First-principles data

V3(PO4)2 (P21/c) by r2SCAN+U -> magnetic moment per atom 0.0 μ_B/atom
Hf2N2Po (I4/mmm) by r2SCAN -> magnetic moment per atom 0.0 μ_B/atom
HgGa2Se2S2 (C2) by r2SCAN -> magnetic moment per atom 0.0 μ_B/atom
Ag2TiNbSe4 (Cm) by r2SCAN+rVV10 (remark: the magnetic order is undecided) -> magnetic moment per atom 0.1 μ_B/atom